{"formula": "tetragonal Gd₃Ga₂", "sg": "I4/mcm", "xc": "DFT (r2SCAN)", "theoretical electronic band gap [eV]": 0.0}
{"formula": "CoInSn2Te", "sg": "P4/mmm", "xc": "hybrid DFT (HSE06)", "theoretical electronic band gap [eV]": 0.0}